DFT results

RPBE//rev-vdW-DF2 gives HCOOH(ads) → HCOO(ads) + H(ads) on Me-amd-precovered (3.1 nm⁻²) Ru(0001) (1.59 nm² cell, Me-amd: N,N'-dimethylacetamidinate) (remark: not checked against measurements) a reaction energy relative to isolated adsorbed species, without coadsorbate interactions of -0.21 eV.

r²SCAN+rVV10 predicts that the reaction B2H6(g) → BH3* + BH3(g) (dissociative adsorption; one BH3 stays on the B atom) at the two atoms of one dimer (bare Ge and bare B) on H/Ge(001)-(2×1), H-covered everywhere but the reaction site (2.56 nm² cell) (remark: not checked against measurements) has a reaction energy ΔE, separated reactants → separated products of 0.07 eV.

optB88-vdW//rev-vdW-DF2 predicts that the reaction Mo(NH3)P(PF3)2* → Mo(NH3)(PF3)2* + P* on Mo/N-terminated β-Mo2N(001) (remark: this method puts whole depositions too far uphill) has a reaction energy relative to isolated adsorbed species, without coadsorbate interactions of 0.12 eV.

rev-vdW-DF2//r²SCAN+rVV10 gives the ligand transfer F* + SiCl4 → Cl* + SiFCl3, which hands Cl to a top Ga atom (originally bonded to 5 F; already with 1 Cl in place of as many F) on GaF3(01-12) at its fivefold site (2.01 nm² cell) (remark: not checked against measurements; other bonds change too; the ligand ends on another atom) an overall reaction energy, separated reactants to separated products of -0.88 eV and a product desorption energy of 0.05 eV.

r²SCAN+rVV10//rev-vdW-DF2 gives the reaction N2H4* → NH2NH* + H* on Ir(211) precovered with 1.6 hfac per nm² (1.82 nm² cell, hfac: hexafluoroacetylacetonate) (remark: not checked against measurements) a reaction energy relative to isolated adsorbed species, without coadsorbate interactions of 0.03 eV.

rev-vdW-DF2 on r²SCAN+rVV10 geometries predicts that the reaction Si-O + CH3OH → Si-OCH3 + H-O of one molecule with one Si-O bond in La2Si2O7 glass (lowest found in a search over such bonds) (remark: the same calculation in r2SCAN+rVV10 missed its lab check on reaction energies; a learned potential made the glass; the search is unsure in glasses with a metal; includes a lasting rearrangement of the glass) has a reaction energy relative to the gas-phase molecule and the pristine glass (negative = exothermic) of -0.62 eV.

rev-vdW-DF2//r²SCAN+rVV10 gives the etch step (*Si)3Si(OH) + HBr(g) → (*Si)2SiBr(OH) + *SiH (HBr breaking the Si-Si back bond) on OH-passivated Si(111) with one OH per outermost Si atom (1.15 nm² cell) (remark: not checked against measurements) a reaction energy from separated reactants to product of -0.39 eV.

RPBE//rev-vdW-DF2 predicts that the reaction SiHCl3* → SiHCl2* + Cl* on Si-terminated IrSi(011) (axes b < a < c) precovered with 2.5 CH2CHCH2 per nm² (1.57 nm² cell) (remark: not checked against measurements) has a reaction energy relative to isolated adsorbed species, without coadsorbate interactions of -0.18 eV.

RPBE//rev-vdW-DF2 gives the reaction SiClI2* → SiClI* + I* on Si-terminated HfSi(210) (axes b < c < a) (remark: not checked against measurements) a reaction energy relative to isolated adsorbed species, without coadsorbate interactions of -0.22 eV.

RPBE//r²SCAN+rVV10 predicts that the ligand transfer Cl* + Ga(CH3)3 → CH3* + GaCl(CH3)2, which hands CH3 to a top Cu atom (originally bonded to 3 Cl) on CuCl (110) (1.60 nm² cell) (remark: not checked against measurements; other bonds change too; the product has a lower form; the whole slab distorted, so it may not be the real surface) has an overall reaction energy, separated reactants to separated products of 0.56 eV and a product desorption energy of -0.06 eV.

rev-vdW-DF2 gives the reaction AlCpCl2* → AlCpCl* + Cl* on Al/Cu-terminated θ-CuAl2(101) (remark: this method puts whole depositions too far uphill) a reaction energy relative to isolated adsorbed species, without coadsorbate interactions of 0.05 eV.

r²SCAN+rVV10//rev-vdW-DF2 gives the reaction C2H2* → 2 CH* on Ru/Si-terminated CsCl-type RuSi(110) precovered with 14.4 Si per nm² (0.97 nm² cell) (remark: not checked against measurements; the surface itself rearranges; an adsorbed state may be short-lived) a reaction energy relative to isolated adsorbed species, without coadsorbate interactions of -0.97 eV.

RPBE//rev-vdW-DF2 gives the reaction CoH(tmeda)Cl* → Co(tmeda)Cl* + H* on Co(0001) (tmeda: tetramethylethylenediamine) (remark: this method puts whole depositions too far uphill; a pose with a barely broken bond is lower) a reaction energy relative to isolated adsorbed species, without coadsorbate interactions of 0.18 eV.

PBE0-D3(BJ) on r²SCAN+rVV10 geometries predicts that the reaction As-As + HF → As-F + H-As of one molecule with one As-As bond in As2Se3 glass (at one 2.46 Å bond picked as typical, with the attacked As bonded to 2 Se and 1 As, and the leaving As to 2 Se and 1 As at angles of 88° and 105° to the bond) (remark: the same calculation in r2SCAN+rVV10 missed its lab check on reaction energies; a learned potential made the glass) has a reaction energy relative to the gas-phase molecule and the pristine glass (negative = exothermic) of 0.61 eV.

rev-vdW-DF2 gives the elementary step CH3OH* → CH3* + OH* over Mo(321) at a PhEt precoverage of 1.2 per nm² (1.67 nm² cell, PhEt: ethylbenzene) (remark: not checked against measurements) a reaction energy relative to isolated adsorbed species, without coadsorbate interactions of -2.37 eV.

rev-vdW-DF2 predicts that the reaction SiCl2I* → SiClI* + Cl* on Co/Si-terminated CoSi2(110) (remark: not checked against measurements) has a reaction energy relative to isolated adsorbed species, without coadsorbate interactions of 0.13 eV.

r²SCAN+rVV10//rev-vdW-DF2 predicts that CH* ⟶ C* + H* on NiAl(100) with Al termination (remark: not checked against measurements) has a reaction energy relative to isolated adsorbed species, without coadsorbate interactions of -0.22 eV.

RPBE//rev-vdW-DF2 predicts that the reaction CN* → C* + N* on Al/Cu-terminated η2-CuAl(001) (axes b < c < a) (remark: not checked against measurements) has a reaction energy relative to isolated adsorbed species, without coadsorbate interactions of 1.09 eV.

r²SCAN+rVV10//rev-vdW-DF2 gives the reaction AlCpCl* → Al(Cp)* + Cl* on Al-terminated D023-ZrAl3(110) (remark: this method puts whole depositions too far uphill) a reaction energy relative to isolated adsorbed species, without coadsorbate interactions of -0.09 eV.

r²SCAN+rVV10//rev-vdW-DF2 predicts that the reaction CCHCHCHCCHCHC* + O* → CCHCHCCCHCHC* + OH* on the Pt(111) surface (remark: not checked against measurements) has a reaction energy relative to isolated adsorbed species, without coadsorbate interactions of 0.19 eV.

RPBE//rev-vdW-DF2 gives the reaction Ta(CH3)2(NH2)Cl2* + H* → Ta(CH3)(NH2)Cl2* + CH4* on N-terminated ε-TaN(10-11) (remark: this method puts whole depositions too far uphill; a bond is so stretched that an adsorbate may be little more than its pieces) a reaction energy relative to isolated adsorbed species, without coadsorbate interactions of -0.29 eV.

HSE06-D3(BJ)//r²SCAN+rVV10 with a ωB97M-V cluster correction predicts that the reaction N-Zr(NMe2)3* + N2H4 → N-Zr(NMe2)2(NHNH2)* + HNMe2 (co-reactant's ligand exchange; following N-H* + Zr(NMe2)4 → N-Zr(NMe2)3* + HNMe2; the grafted Zr is bonded to one NH and one NH2 of the surface) on (0001) surface of β-Si3N4 covered with NH2 (6.0 nm⁻²) and NH (6.0 nm⁻²) (1.50 nm² cell) (remark: not checked against measurements) has an overall reaction energy ΔE (isolated reactants → isolated products) of -0.15 eV, a reaction energy ΔE from non-interacting reactants to adsorbed products, desorption not included of -0.19 eV and a desorption energy of the gas-phase product of 0.04 eV.

rev-vdW-DF2//r²SCAN+rVV10 gives the ligand transfer O* + SOCl2 → O-SOCl* + Cl*, which hands Cl to a top Cu atom (originally bonded to 1 O) on pristine Cu2O(111) surface (1.24 nm² cell) (remark: not checked against measurements; includes a rearrangement of the surface) a reaction energy from the separated reactants to the product of -2.42 eV.

PBE0-D3(BJ) on r²SCAN+rVV10 geometries predicts that the reaction Si-C + HBr → Si-Br + H-C of one molecule with one Si-C bond in a-SiOC (9 at.% C, H-free, Si42C10O64 supercell) (at one 1.88 Å bond picked for a low transition state, with the attacked Si bonded to 2 O and 2 C, and the leaving C to 4 Si at angles of 87°, 109° and 139° to the bond) (remark: the same calculation in r2SCAN+rVV10 missed its lab check on reaction energies; the glass is a bond-switching model) has a reaction energy relative to the gas-phase molecule and the pristine glass (negative = exothermic) of 0.98 eV.

optB88-vdW//rev-vdW-DF2 gives bond scission in AlH(CH3)2* to give AlH(CH3)* and CH3* on Al-terminated RuAl(100) with a pre-existing Ru adlayer of 22.3 atoms per nm² (1.07 nm² cell) (remark: this method puts whole depositions too far uphill; a bond is so stretched that an adsorbate may be little more than its pieces; the program warned about an electronic state; an adsorbed state may be short-lived; it may split as it lands; the surface itself rearranges; the layer rearranges into a lower form than its reference; the layer has a lower arrangement that the search missed; the layer is metastable) a reaction energy relative to isolated adsorbed species, without coadsorbate interactions of -0.56 eV.

optB88-vdW//rev-vdW-DF2 predicts that the reaction Mo(N(CH3)2)4* + H* → Mo(N(CH3)2)3* + HN(CH3)2* on Mo/Si-terminated tetragonal MoSi2(110) (remark: this method puts whole depositions too far uphill) has a reaction energy relative to isolated adsorbed species, without coadsorbate interactions of -0.92 eV.

r²SCAN+rVV10 gives the etch step (*Ge)2(*SiH)Ge• + F2(g) → (*Ge)2(*SiH)GeF + F(g) (the dangling bond taking F from F2) on Si0.5Ge0.5(100)-(2×1), with one H on each dimer atom (1.22 nm² cell) (remark: not checked against measurements; one random arrangement of the alloy; other bonds change too) an overall reaction energy (isolated reactants to isolated products) of -3.21 eV, an adsorbed product complex energy with respect to the isolated reactants of -6.83 eV and a desorption energy of the gas-phase product of 3.63 eV.

r²SCAN+rVV10 predicts that the reaction Mg-O + HF → Mg-F + H-O of one molecule with one Mg-O bond in MgAl2O4 glass (at one 2.32 Å bond picked as typical, with the attacked Mg bonded to 6 O, and the leaving O to 2 Al and 2 Mg at angles of 84°, 91° and 134° to the bond) (remark: this method missed its lab check on reaction energies; a learned potential made the glass; other bonds change too; the search is unsure in glasses with a metal; the molecule falls apart with no barrier) has a reaction energy relative to the gas-phase molecule and the pristine glass (negative = exothermic) of -0.78 eV.

rev-vdW-DF2//r²SCAN+rVV10 gives the reaction CH3* → CH2* + H* (decomposition of an adsorbed fragment; the group's H moves to a surface Si atom that is bonded to its site) at the two atoms of one dimer (Si-CH3 and bare Si) on otherwise H-saturated 3C-SiC(001)-2×1 slab (1.52 nm² cell) (remark: not checked against measurements) a reaction energy, E(products) − E(reactants) of 0.63 eV.

RPBE//r²SCAN+rVV10 gives the etch step (*P)2(*PH)GaBr → the surface without it + GaBr(g) (GaBr leaving; once the site has reacted with 1 HBr) on pristine GaP(110) surface (1.25 nm² cell) (remark: not checked against measurements; it's only for a move to another site) a reaction energy with the products still adsorbed of 1.33 eV.

r²SCAN+rVV10//rev-vdW-DF2 gives the reaction of adsorbed Si2H6 with adsorbed F to give adsorbed SiH3SiH2 and adsorbed HF on Rh(111) pre-covered with 9.9 F atoms per nm² (1.01 nm² cell) (remark: not checked against measurements; it may split as it lands; an adsorbed state may be short-lived; the slab's lower magnetic state isn't used) a reaction energy relative to isolated adsorbed species, without coadsorbate interactions of -1.69 eV.

optB88-vdW//rev-vdW-DF2 gives SiCl4* dissociation into SiCl3* and Cl* on Si-terminated Mo3Si(110) with 8.9 preadsorbed C atoms per nm² (1.35 nm² cell) (remark: not checked against measurements; the surface itself rearranges; an adsorbed state may be short-lived; may include a further rebuilding of the surface) a reaction energy relative to isolated adsorbed species, without coadsorbate interactions of -1.24 eV.